Calculated properties

According to rev-vdW-DF2, (benzene)(1,3-cyclohexadiene)ruthenium adsorbed on W(110), with half a layer of O in threefold hollows (2×1) (coverage 0.88 per nm², intact) (remark: partly dissociated, with a bond stretched by over 18%; at best metastable, as a reacted form is lower in r2SCAN+rVV10) has a minimum Ru-W distance between adsorbate Ru and surface W of 2.77 Å.